Computed values

When Ca6In2O in Fm-3m (-1% biaxial strain in the (110) plane) is calculated with HSE06 hybrid DFT, the computed E_gap is 0.00 eV.
We ran r2SCAN meta-GGA on Ti3Pd3GeSi2 in Imm2 and found that its photon energy at which the absorption coefficient reaches 10 μm⁻¹ is 1.651 eV, its R(589 nm) is 61.50 %, its refractive index at 589 nm is 5.727, its imaginary refractive index (589 nm) is 3.774, its refractive index at 193 nm is 1.651 and its imaginary refractive index (193 nm) is 2.810.
We ran GGA-PBEsol on Na2UO3 in C2/m and found that its maximum atom-resolved spin moment is 1.561 μB.
When C6H4INO in P21 is calculated with r2SCAN+D3(BJ) (remark: doubtful), the direction-averaged hole mass mh (harmonic mean) is 4.857 m_0.